Computed values

According to r2SCAN, the W–W solute pair (both atoms on Cu lattice sites) in cubic Cu (Fm-3m) (108-site supercell, pair separation 2.48 Å, lattice-site separation 2.53 Å, 4 common host neighbors) has an atomic magnetic moment of tungsten of 0.00 μB. At the r²SCAN+rVV10 on rescaled PBEsol geometries level, tungsten as a solute on the (0001) face of hexagonal Ru (P6<sub>3</sub>/mmc) (W substituting for a surface Ru atom at the foot of the close-packed A step (square microfacet), one per 8.1 Å of step, unreconstructed vicinal (01-19) surface, alternating A and B steps, mean terrace width 10.5 Å) shows an atomic magnetic moment of tungsten of 0.0 μB.